Simulation summary

Q: What does HSE give for Hf2ZrNi in P4/mmm, tetragonal?
A: The calculated band gap is 0.00 eV.